{"compound": "BI3", "space_group": "P63/m", "system": "at 4 GPa", "method": "rVV10", "remark": "without LO-TO splitting", "top optical phonon [cm-1]": 673}
{"compound": "orthorhombic La₂TaNb₃Co₄", "space_group": "C222", "method": "BLYP", "density of states within about 0.2 eV of the Fermi level [states/eV per atom]": 0.666}
{"compound": "Cu2In", "space_group": "C2/c", "system": "-1.2% biaxial strain in the (010) plane", "method": "DFT (PBEsol)", "remark": "without LO-TO splitting", "top optical phonon [cm-1]": 217}
{"compound": "tetragonal TiMoIr₃Co₃", "space_group": "P4̄m2", "method": "SevenNet-0 (machine-learned potential)", "elastic constant C44 [GPa]": 85.97, "Poisson's ratio (Hill average)": 0.394, "longitudinal speed of sound in a polycrystal [km/s]": 4.626, "transverse speed of sound in a polycrystal [km/s]": 1.937, "elastic Debye temperature [K]": 275.1}
{"compound": "hexagonal Cd₂MnSe₃", "space_group": "P6₃mc", "system": "at the lattice parameters of Cd₂MnS₃", "method": "DFT (PBEsol)", "remark": "without LO-TO splitting", "top optical phonon [cm-1]": 271}
{"compound": "tetragonal Lu₄Ir₂AgAuC₂", "space_group": "I4/mmm", "method": "DFT (PBEsol)", "volume [Å³/atom]": 17.6}
{"compound": "ZrSe3", "space_group": "P21/m", "system": "+2% uniaxial strain along [010]", "method": "optPBE-vdW", "energy relative to the unstrained cell [meV/atom]": 3.290, "uniaxial stress, positive in tension [GPa]": 2.091}
{"compound": "rhombohedral Sc₂Cd₂C", "space_group": "R3̄m", "method": "vdW-DF-cx", "density of states within about 0.2 eV of the Fermi level [states/eV per atom]": 0.605}
{"compound": "tetragonal AuRhIn₂", "space_group": "P4/mmm", "method": "HSE06 hybrid DFT", "volume [Å³/atom]": 17.9}
{"compound": "AlB2-type TaB₂", "space_group": "P6/mmm", "system": "under biaxial strain of +2.4% in the (101̄0) plane", "lab value": "unstrained TaB2 (P6/mmm): band gap 0 eV (metallic, no gap)", "method": "HSE06 hybrid DFT", "calculated band gap [eV]": 0.00}
{"compound": "tetragonal Ti₂ZnSn", "space_group": "P4/mmm", "method": "HSE06 hybrid DFT", "bulk modulus [GPa]": 111}
{"compound": "triclinic Mg₄Hg₂TeS₅", "space_group": "P1", "method": "HSE06 hybrid DFT", "calculated band gap [eV]": 2.27}